First-principles data

formula & space group & system & functional & remark & result \\
\hline
cubic AlNiCoTa & F$\bar{4}$3m, no. 216 & - & r2SCAN & - & density of electronic states g(E) within roughly 0.2 eV on either side of the Fermi level 0.944 states/eV per atom; average Fermi velocity 2.292 10⁵ m/s \\
orthorhombic Sn$_2$Cu$_3$PdCo$_2$ & Fmmm, no. 69 & - & PET-OMat-S (machine-learned potential) & - & formation enthalpy -0.01 eV/atom \\
orthorhombic ZnCaBaP$_2$ & Cmc2$_1$, no. 36 & (100) surface, 8.3 Å film & HSE06 & - & ionisation energy 3.76 eV \\
CsIBr2 & R-3m & (11-20) surface, 6.4 Å film & HSE06 & - & surface energy per unit area 0.04 J m-2 \\
tetragonal Al$_3$Rh$_2$Ti & P4/mmm, no. 123 & - & HSE06 & - & density of electronic states g(E) within roughly 0.2 eV on either side of the Fermi level 0.312 states/eV per atom \\
CaAu2Al & Pnma & In substituting for Al, 1 in 8 & PBEsol & - & substitution energy 0.52 eV \\
trigonal VTa$_5$C$_3$ & P3m1, no. 156 & neutral vacant Ta site (site 3 of 5), 36-atom cell & HSE12 & - & density of electronic states g(E) within roughly 0.4 eV on either side of the Fermi level 0.221 states/eV per atom \\
CuAuPd$_4$ & - & (110) film, about 12 Å thick, with Ag for the outermost Au & AM05 & doubtful & workfunction 4.92 eV \\
monoclinic ZnBe$_2$Se$_3$ & Cc, no. 9 & Se-site Sb (site 1 of 3), 1 in 18 & HSE06 & doubtful: it includes the strain energy of another functional's geometry & substitution energy 3.37 eV \\
orthorhombic CsPS$_3$ & Immm, no. 71 & neutral vacant Cs site, 40-atom cell, from the pure elements & MACE-MPA-0 (machine-learned potential) & - & defect formation energy 2.98 eV \\
monoclinic Ti$_8$C$_3$N$_2$ & C2/m, no. 12 & (110) surface, 15.4 Å film & GAM & doubtful: it includes the strain energy of another functional's geometry & surface energy per unit area 2.34 J m-2 \\
orthorhombic ZnAg$_5$CuNi & Pmmm, no. 47 & - & LDA & - & density of electronic states g(E) within roughly 0.4 eV on either side of the Fermi level 0.408 states/eV per atom \\
orthorhombic PdNbSi & Pnma, no. 62 & Nb-site Pb, 25% Pb & r2SCAN & - & a-axis length 6.694 Å; cell length b 3.744 Å; cell parameter along the c axis 7.676 Å; average distance from the dopant site to its 13 nearest neighbors 3.040 Å; per-atom volume change ΔV/V$_0$ 6.395 % \\
monoclinic AgYCaS$_3$ & C2/m, no. 12 & S-site Bi (next to 4 Ag and 2 Y), 1 in 18 & r2SCAN & - & computed largest E$_g$ near the Fermi energy 0.465 eV; computed energy gap between occupied and unoccupied states 0.000 eV \\
Ba2Sr6Au & Fm-3m & neutral Ba interstitial, 36-atom cell & r2SCAN & - & greatest distance moved by any host atom 1.667 Å \\
monoclinic AlGa$_2$In$_2$N$_5$ & Cm, no. 8 & - & PET-OMat-S+D3(BJ) (machine-learned potential) & - & formation enthalpy -0.53 eV/atom \\
orthorhombic CdCa$_2$O$_3$ & Immm, no. 71 & - & r²SCAN+D3(BJ) & - & volume per atom 13.3 Å3/atom \\
2H-NbS$_2$ & P6$_3$/mmc, no. 194 & - & MS2 & - & density of electronic states g(E) within roughly 0.4 eV on either side of the Fermi level 0.694 states/eV per atom \\
Fe2P-type Pt2Ge & P-62m & Mg substituting for Ge (site 1 of 2), 16.7% Mg & r2SCAN & doubtful: this method may have relaxed the cell to another structure than the given one & density of electronic states g(E) within roughly 0.4 eV on either side of the Fermi level 0.329 states/eV per atom \\
monoclinic BaSbAs & P2$_1$/m, no. 11 & (010) surface, 10.7 Å film & PET-MAD-S 1.6 (machine-learned potential) & - & surface energy per unit area 0.53 J m-2 \\
Cu2CdGeSSe3 & Cm & - & r2SCAN & - & volume per atom 22.2 Å3/atom \\
tetragonal ZnSc$_2$ & I4/mmm, no. 139 & (100) surface, 8.1 Å film & HISS & - & workfunction 3.34 eV \\
ZrWMo2S8 & P-6m2 & Se substituting for S (site 1 of 4), 1 in 24 & mBEEF & doubtful: the cells may differ in a second way, such as a distortion that only some of them made, so their differences needn't come from the stated change & density of electronic states g(E) within roughly 0.4 eV on either side of the Fermi level 0.118 states/eV per atom \\
BeCdHgS3 & P3m1 & - & MACE-MPA-0 (machine-learned potential) & - & bulk modulus 58 GPa \\
trigonal Ga$_2$Ti$_4$CN & P$\bar{3}$m1, no. 164 & - & HSEsol & - & density of electronic states g(E) within roughly 0.4 eV on either side of the Fermi level 0.297 states/eV per atom \\
rhombohedral Al$_4$AgYGe$_2$ & R$\bar{3}$m, no. 166 & - & SevenNet-0 (machine-learned potential) & - & formation enthalpy -0.28 eV/atom \\
cubic Cu$_4$TiMg & F$\bar{4}$3m, no. 216 & neutral vacant Ti site, 24-atom cell, from the pure elements & rev-vdW-DF2 & doubtful: it includes the strain energy of another functional's geometry & defect formation energy 0.99 eV \\
cubic Cu$_2$Ag & Fd$\bar{3}$m, no. 227 & neutral antisite Cu on the Ag sublattice, 48-atom cell & r2SCAN & - & mean outward NN displacement Δr around the defect -0.030 Å; greatest distance moved by any host atom 0.041 Å \\
Ca2OsInO6 & P21/c & - & B3LYP & not the ground state & computed largest E$_g$ near the Fermi energy 2.217 eV; computed energy gap between occupied and unoccupied states 2.217 eV; highest spin magnetic moment among all atomic sites 1.667 μ_B \\
tetragonal YBaSe$_2$F & P4/mmm, no. 123 & Y-site La, 1 in 8 & LDA & doubtful: it includes the strain energy of another functional's geometry & substitution energy 0.66 eV \\
rhombohedral Cd$_2$Pb$_2$S$_3$Se & R$\bar{3}$m, no. 166 & Se-site Sb, 1 in 4 & LDA & - & substitution energy 1.91 eV \\
monoclinic Ni$_3$PtPdGeSi$_3$ & Pm, no. 6 & - & r2SCAN & - & volume per atom 13.0 Å3/atom \\